K2NiF4-type Ba2O4Zr, +1.5% shear strain between [001] and [100] / vdW-DF2 (remark: doubtful) / CBM effective mass 0.60 m0